pristine Cu₂O(111), ordered monolayer of the carboxylic acid C13H10O2 (R-COOH → RCOO* + H*, R = biphenyl-4-yl, H* on a surface anion)
functional: r2SCAN+rVV10 on rev-vdW-DF2 geometries
remark: this kind of calculation missed its lab check; a non-stoichiometric surface may be more stable; at one density or more, not every molecule is bonded to the surface; at one density or more, protons moved, so the layer isn't quite the equation's product; at one density or more, includes a rearrangement of the surface
surface coverage giving the lowest energy per molecule, out of 3.23 and 4.84: 3.23 molecules/nm²

hydroxylated (101) surface of α-cristobalite SiO₂, 4.9 OH nm⁻², all single silanols, reaction O-SiCl3* + H2O → O-SiCl2(OH)* + HCl (co-reactant's ligand exchange; following O-H* + SiCl4 → O-SiCl3* + HCl; the grafted Si is bonded to one O of the surface), 1.63 nm² cell
functional: ωB97M-V//r2SCAN+rVV10 with a CCSD(T) cluster correction
remark: r2SCAN+rVV10 missed its lab check on barriers; a higher saddle may lie on the way
activation barrier from the adsorbed state: 0.92 eV
energy of the transition state above the separated reactants: 0.24 eV
backward barrier from the adsorbed products: 1.04 eV